Compound; Space group; Functional; Result
NpMn₃O₆F₂; C2/m; r²SCAN+U; volume 12 Å^3/atom
RbU(SO4)2; P63/mmc; r²SCAN+U; "shortest S–O bond length 1.48 Å; shortest U–O bond length 2.50 Å; shortest Rb–O bond length 3.15 Å"
Np₂Al₂O₅; P4/mmm; r²SCAN+U; "principal EFG component Vzz at the Al site 0.42 ×10²¹ V/m²; asymmetry parameter η of the Al EFG tensor 0.81; size of the Al NMR quadrupolar coupling CQ 1.48 MHz; highest NQR transition frequency for Al 0.403 MHz"
NiDyGe₂; Cmcm; r²SCAN; "mean Dy Bader volume 16.7 Å3; mean Ni Bader volume 14.2 Å3; mean Ge Bader volume 19.5 Å3"